α′-FeCo, under 7.5 GPa pressure by PW91 => near-Fermi-level density of states (DOS, window half-width ≈ 0.2 eV) 0.728 states/eV per atom, near-EF spin polarization -62.11 %, maximum site-projected spin moment 2.769 μ_B; vs experiment: FeCo (Pm-3m) at ambient pressure: ordered moment 2.9 μB (for Fe)
TiMoN2 (P-3m1), +1% biaxial strain in the (0001) plane by DFT (PBE) (remark: doubtful) => near-Fermi-level density of states (DOS, window half-width ≈ 0.2 eV) 0.317 states/eV per atom
Bi2ZnSr2 (Ibam), under uniaxial strain of -1.2% in the [001] direction by DFT (PBE) => near-Fermi-level density of states (DOS, window half-width ≈ 0.2 eV) 0.079 states/eV per atom, E_strain 0.797 meV atom⁻¹, axial stress under uniaxial loading (tensile positive) -0.598 GPa
TiMoSi2 (P21/m), -1.2% uniaxial strain along [001] by DFT (PBEsol) => near-Fermi-level density of states (DOS, window half-width ≈ 0.2 eV) 0.499 states/eV per atom, E_strain 1.191 meV atom⁻¹, axial stress under uniaxial loading (tensile positive) -2.363 GPa
Sn3Au (I4/mmm), at the lattice parameters of AuIn3 by DFT (PBEsol) => near-Fermi-level density of states (DOS, window half-width ≈ 0.2 eV) 0.427 states/eV per atom, Fermi-surface average of vF 11.48 10⁵ m/s
A15 PbV3 by rVV10 => near-Fermi-level density of states (DOS, window half-width ≈ 0.2 eV) 1.549 states/eV per atom
Pd4TiCaP4 (C2/m) by DFT (r2SCAN) => near-Fermi-level density of states (DOS, window half-width ≈ 0.2 eV) 0.388 states/eV per atom
CoCrMn2 (Pmm2) by DFT (LDA) => near-Fermi-level density of states (DOS, window half-width ≈ 0.2 eV) 1.223 states/eV per atom, Fermi-surface average of vF 2.681 10⁵ m/s
RePdSe2Te2 (Pm) by AM05 => near-Fermi-level density of states (DOS, window half-width ≈ 0.2 eV) 0.537 states/eV per atom
Ta4Si3Ge (Cmmm) by LAK => near-Fermi-level density of states (DOS, window half-width ≈ 0.2 eV) 0.366 states/eV per atom
GaTlSeTe (P4mm), under 2 GPa pressure by DFT (PBEsol) => near-Fermi-level density of states (DOS, window half-width ≈ 0.2 eV) 0.441 states/eV per atom
TaMoTe4 (P-6m2), -2% isotropic strain within the (0001) plane by DFT (PBEsol) => near-Fermi-level density of states (DOS, window half-width ≈ 0.2 eV) 0.640 states/eV per atom
MnP-type nickel germanide, -0.75% isotropic strain within the (001) plane by DFT (PBE) => near-Fermi-level density of states (DOS, window half-width ≈ 0.2 eV) 0.304 states/eV per atom, E_strain 1.309 meV atom⁻¹, half-trace of the in-plane stress tensor (compression negative) -1.827 GPa
Ni2PtTiSi4 (Pm) by DFT (PBE) (remark: doubtful: the average over energy may be far from the value at the Fermi level itself, and can even change the other way) => near-Fermi-level density of states (DOS, window half-width ≈ 0.2 eV) 0.579 states/eV per atom
WVN2 (Pmm2), under 2.5 GPa pressure by DFT (PBE) => near-Fermi-level density of states (DOS, window half-width ≈ 0.2 eV) 0.471 states/eV per atom, Fermi-surface average of vF 4.039 10⁵ m/s
Zn4P3 (R-3m) by rev-vdW-DF2 => near-Fermi-level density of states (DOS, window half-width ≈ 0.2 eV) 0.480 states/eV per atom
Fe2BiTiO6 (R3), +3% isotropic strain within the (0001) plane by DFT (PBE) => near-Fermi-level density of states (DOS, window half-width ≈ 0.2 eV) 0.704 states/eV per atom, maximum site-projected spin moment 3.422 μ_B
Ir2Pd2GeSi (P-6m2) by BLYP => near-Fermi-level density of states (DOS, window half-width ≈ 0.2 eV) 0.512 states/eV per atom
HfTi2PbO6 (P4/mmm) by WC (remark: doubtful) => near-Fermi-level density of states (DOS, window half-width ≈ 0.2 eV) 0.364 states/eV per atom
MoWP2As2 (Cm), under uniaxial strain of +1% in the [001] direction by vdW-DF-cx => near-Fermi-level density of states (DOS, window half-width ≈ 0.2 eV) 0.198 states/eV per atom, E_strain 1.136 meV atom⁻¹, axial stress under uniaxial loading (tensile positive) 2.087 GPa
BiRu3Hf3AsP (P-6), under 5 GPa pressure by DFT (PBEsol) => near-Fermi-level density of states (DOS, window half-width ≈ 0.2 eV) 0.445 states/eV per atom
Fe6GaBi (P-6m2), no spin by DFT (PBE) => near-Fermi-level density of states (DOS, window half-width ≈ 0.2 eV) 2.512 states/eV per atom
Y3Se4, atomically thin sheet by WC => near-Fermi-level density of states (DOS, window half-width ≈ 0.2 eV) 0.249 states/eV per atom
Cu3Os (P4/mmm), at the lattice parameters of FeCu3 by DFT (PBE) => near-Fermi-level density of states (DOS, window half-width ≈ 0.2 eV) 0.715 states/eV per atom, Fermi-surface average of vF 5.005 10⁵ m/s
TiTaAl4 (Amm2), -3% uniaxial strain along [010] by PW91 => near-Fermi-level density of states (DOS, window half-width ≈ 0.2 eV) 0.429 states/eV per atom
Co2IrTa (P4/mmm) by r²SCAN+rVV10 => near-Fermi-level density of states (DOS, window half-width ≈ 0.2 eV) 0.593 states/eV per atom, Fermi-surface average of vF 3.600 10⁵ m/s
CuNiCo2 (R3m), +0.8% isotropic strain within the (10-10) plane by DFT (r2SCAN) => near-Fermi-level density of states (DOS, window half-width ≈ 0.2 eV) 0.798 states/eV per atom, Fermi-surface average of vF 3.593 10⁵ m/s, near-EF spin polarization -65.53 %, maximum site-projected spin moment 1.861 μ_B
Ni2CoMn (Pmmm) by DFT (PBE) (remark: not the ground state) => near-Fermi-level density of states (DOS, window half-width ≈ 0.2 eV) 0.920 states/eV per atom, Fermi-surface average of vF 2.684 10⁵ m/s, near-EF spin polarization -25.05 %, maximum site-projected spin moment 3.200 μ_B
W3CrN4 (P3m1), on the lattice of W3MoN4 by DFT (PBEsol) => near-Fermi-level density of states (DOS, window half-width ≈ 0.2 eV) 0.854 states/eV per atom, maximum site-projected spin moment 0.000 μ_B
Al2NiRu (P4/mmm), +1.6% [001] uniaxial strain, lateral dimensions fixed by RPBE => near-Fermi-level density of states (DOS, window half-width ≈ 0.2 eV) 0.368 states/eV per atom, Fermi-surface average of vF 5.092 10⁵ m/s, E_strain 3.086 meV atom⁻¹, axial stress under uniaxial loading (tensile positive) 4.482 GPa
Al2Cd3Ge3C2 (P-6m2), under 3 GPa pressure by MS2 => near-Fermi-level density of states (DOS, window half-width ≈ 0.2 eV) 0.446 states/eV per atom
Ag (Fm-3m), +2% uniaxial strain along [001], other dimensions held by DFT (PBE) => near-Fermi-level density of states (DOS, window half-width ≈ 0.2 eV) 0.278 states/eV per atom, Fermi-surface average of vF 13.84 10⁵ m/s, E_strain 1.764 meV atom⁻¹, axial stress under uniaxial loading (tensile positive) 2.037 GPa